Computed values

According to PBEsol on HSE06 geometries, an Ir substitutional on Zn in ZnO (charge +2, spin 1/2, about Cs symmetry, nucleus: O with 4 Zn at 1.94 to 1.98 Å, 5.05 Å from the atom with the most spin, mean of 2 alike) (remark: sensitive to the k-mesh; rough, as it's sensitive to the k-mesh) has a ¹⁷O A<sub>iso</sub> of -13.1 MHz and an axial component of the ¹⁷O hyperfine tensor, (A∥ − A<sub>iso</sub>)/2 of -1.05 MHz.
At the DD-PBE0 on HSE06 geometries level, an Os substitutional on Ge in rutile GeO<sub>2</sub> (charge +1, spin 3/2, about D2h symmetry, nucleus: O with 3 Ge at 1.88 to 1.91 Å, 3.45 Å from the atom with the most spin, mean of 4 alike) (remark: the ground state is unsure) shows a ¹⁷O A<sub>iso</sub> of -2.75 MHz, an axial component of the ¹⁷O hyperfine tensor, (A∥ − A<sub>iso</sub>)/2 of -0.51 MHz, a quadrupolar coupling constant χ of oxygen-17 of 8.16 MHz and an atomic spin population (Voronoi partitioning) of 0.010 electrons.
According to PBEsol on HSE06 geometries, Lu on Hf's site next to S on O's site in monoclinic HfO2 [P21/c] (charge 0, spin 1/2, on the O site with 3 Hf at a mean 2.08 Å, about C1 symmetry, nucleus: O with 3 Hf at 2.06 to 2.23 Å and 1 S at 2.35 Å, 2.35 Å from the atom with the most spin) (remark: this charge is never the stable one) has a ¹⁷O A<sub>iso</sub> of -36.5 MHz, an axial component of the ¹⁷O hyperfine tensor, (A∥ − A<sub>iso</sub>)/2 of -41.0 MHz, a quadrupolar coupling constant χ of oxygen-17 of -2.79 MHz and an atomic spin population (Voronoi partitioning) of 0.258 electrons.
According to PBEsol on HSE06 geometries, the Si-Y pair (Si<sub>Al</sub>–Y<sub>Al</sub>) in sapphire (Al<sub>2</sub>O<sub>3</sub>) (charge 0, spin 1/2, about C3 symmetry, nucleus: O with 1 Si at 1.71 Å and 3 Al at 1.90 to 2.11 Å, 1.71 Å from the atom with the most spin, mean of 3 alike) (remark: this charge is never the stable one) has a ¹⁷O A<sub>iso</sub> of -44.9 MHz, an axial component of the ¹⁷O hyperfine tensor, (A∥ − A<sub>iso</sub>)/2 of -4.80 MHz and an atomic spin population (Voronoi partitioning) of 0.031 electrons.